First-principles data

r²SCAN+U predicts that monoclinic W2AlNiO8 (P2, no. 3) has a maximum on-site magnetic moment of 1.70 Bohr magnetons, a J_s of 0.09 T and a ferromagnetic stabilization energy relative to the lowest competing magnetic order of 1 meV per magnetic atom.
r2SCAN meta-GGA gives La3Ni4Si4 (Immm) a modulus of rigidity of 42 GPa and an E of 111 GPa.
r2SCAN meta-GGA predicts that Co3Si (P63/mmc) (no spin) has a ΔE_f of -0.07 eV atom⁻¹.
r²SCAN+rVV10 predicts that cubic Bi4Pt3La3 (I-43d, no. 220) has a total magnetic moment per atom of 0.00 Bohr magnetons per atom.
r2SCAN meta-GGA gives Nb2AlC MAX phase (P63/mmc) an atomic volume of 14.6 A^3/atom.
When HfN (B1, Fm-3m) is measured, the formation enthalpy is -88.2 kcal/mol (298 K). r2SCAN meta-GGA predicts that hexagonal HfN (P6_3/mmc, no. 194) has a ΔE_f of -1.92 eV atom⁻¹.
AFQMC on cohesion (against r²SCAN) gives monoclinic HgP (C2/m, no. 12) a ΔE_coh (AFQMC − DFT) of 0.02 eV atom⁻¹.
r2SCAN meta-GGA predicts that the (001) surface of Li3CaGa2 (C2/m) has a WF of 3.03 eV.